Nb2Si2CGe3 (Cmm2, #35) / DFT (PBEsol) / electronic density of states near the Fermi level (within about 0.2 eV): 0.614 states/eV per atom
BaAlInPo4 (P4222, #93) / SCAN / directional harmonic mean hole mass ⟨1/mh*⟩⁻¹: 0.203 m_0
ordered Ga0.4Al0.6P (R3m, #160) / DFT (r2SCAN) / formation energy from the elements: -0.66 eV per atom
SbS (C2/c, #15), at p = 3 GPa / HSE06+D3(BJ) / computed E_gap: 0.71 eV
Ni7Sn (Fm-3m, #225), at p = 4.5 GPa / DFT (r2SCAN) / electronic density of states near the Fermi level (within about 0.2 eV): 0.997 states/eV per atom / spin polarisation in the vicinity of the Fermi level: -65.47 % / largest local spin magnetic moment μ_spin: 0.834 μB
Tl2PdF3I (Amm2, #38), with the lattice vectors of Cs2PdF3I / HSEsol / computed E_gap: 2.07 eV
Sr2MnBr6 (R-3, #148) / Hartree-Fock / net magnetic moment μ: 0.56 Bohr magnetons per atom
C6Al2Cl10N2S4 (P-1), +2% uniaxial strain along [001] / DFT-LDA (remark: doubtful) / directional harmonic mean hole mass ⟨1/mh*⟩⁻¹: 2.647 m_0